Simulation summary

Calculations on Pd4Si (Cmmm) with DFT-r2SCAN yield an incompressibility of 176 GPa. Measurements on Pd4Si (amorphous) find a bulk modulus of 182 GPa (293 K).